| formula | space group | functional | density of states within about 0.4 eV of the Fermi energy [states/eV per atom] |
|---|---|---|---|
| Ag5 Sn1 | R32 | rev-vdW-DF2 | 0.281 |